Simulation summary

Interstitial Be in alpha-Al2O3 in R-3c (in the lowest form on its migration path) was studied in HSE06 hybrid DFT (remark: not checked against measurements), where its lowest principal elastic dipole moment at charge +2 and E_F = E_v (positive sign: defect expands the lattice) equals -4.0 eV, its intermediate principal value of the force dipole tensor (elastic dipole, positive for dilation of the crystal) in the +2 charge state, E_F at the valence band top equals -4.0 eV and its elastic dipole tensor, max. principal value (q = +2, E_F at VBM, > 0 for expansion) equals 28.9 eV. Hafnium-site tantalum (Ta_Hf) in polar orthorhombic HfO2 in Pca21 (lowest-energy configuration for each charge state) was studied in HSE06 hybrid DFT (remark: not checked against measurements), where its lowest principal elastic dipole moment at charge +1 and E_F = E_v (positive sign: defect expands the lattice) equals -7.6 eV, its intermediate principal value of the force dipole tensor (elastic dipole, positive for dilation of the crystal) in the +1 charge state, E_F at the valence band top equals -5.4 eV and its elastic dipole tensor, max. principal value (q = +1, E_F at VBM, > 0 for expansion) equals -1.7 eV.